DFT results

formula & system & theory & remark & energy relative to the starting structure at path length s = 1.87 Å [meV per 5-atom cell] \\
\hline
single-layer Ga2O3 with an α-In2Se3-type structure & coherent polarization switching at fixed lattice, from fourfold-coordinated metal at the bottom and sixfold at the top, s = path length over all atoms & r2SCAN+rVV10 & not checked against measurements & 78.2 \\